First-principles data

Ag₃NaO₂ (Ibam); DFT (r2SCAN); bulk modulus B_0 69 GPa
Ti₂LuN (Cmmm); DFT (r2SCAN); V/N 16.0 Å³/atom
Cu₆I₅Br (Cm); r2SCAN+rVV10; V/N 26.0 Å³/atom
Sc₂Se₃ (Fddd); hybrid DFT (HSE06); computed band gap E_g 1.38 eV; vs experiment: band gap = 2.13 eV
GaFe₃Nb₂ (P6₃/mmc); DFT (r2SCAN); maximum local magnetic moment 2.41 μB; saturation magnetization 0.00 T; magnitude of the spin polarization at the Fermi level 0.00 %; FM stabilisation energy against the most favourable competing order -34 meV per magnetic atom
cristobalite-like BPO₄; hybrid DFT (HSE06); computed band gap E_g 9.59 eV
chalcopyrite SnMgAs₂ (I-42d); AFQMC on cohesion (with the RPA's size correction); cohesive energy from auxiliary-field quantum Monte Carlo 3.13 eV/atom; proportion of the cohesion energy arising from correlation effects 49.2 %
(111) InMoHf₂ surface (Fm-3m); DFT (r2SCAN); workfunction 4.00 eV
MgKP (P4/nmm); diffusion Monte Carlo on cohesion (with LDA's fixed nodes); atomisation energy per atom calculated with diffusion QMC 2.74 eV/atom
KCs₂SbBr₆ (Fm-3m); AFQMC on cohesion (with the RPA's size correction); cohesive energy from auxiliary-field quantum Monte Carlo 2.884 eV/atom; proportion of the cohesion energy arising from correlation effects 37 %
VO(SeO3) (P21/c); DFT (r2SCAN); magnetization M 0.00 Bohr magnetons per atom
(023) Pb₂Na₁₃ surface (P-1); DFT (r2SCAN); surface energy γ 0.29 J m-2